DFT results

At the HISS level, CaZn2GaAl [I-4m2] shows an electronic DOS in a window of about ±0.4 eV centered on the Fermi energy of 0.285 states/eV per atom.
According to DFT (LDA), Sn_Zr (site 1 of 2) in NbTi3Zr2N6 [P3m1, trigonal] (1/8 substitution) has an electronic DOS in a window of about ±0.4 eV centered on the Fermi energy of 0.393 states/eV per atom.
According to DFT (PBEsol), Ni3Co8Ir [P3m1, trigonal] has an electronic DOS in a window of about ±0.4 eV centered on the Fermi energy of 1.095 states/eV per atom, a spin polarisation in the vicinity of the Fermi level of -46.20 % and a largest atomic spin magnetic moment of 1.698 μ_B.
At the DFT (r2SCAN) level, Ga7AlN5As3 [P1] shows an electronic DOS in a window of about ±0.4 eV centered on the Fermi energy of 0.075 states/eV per atom.